Calculated properties

Crystal & Space group & Functional & Atomic volume [Å³/atom] \\
\hline
CdGe6Te7 & R3 & r2SCAN & 28.2 \\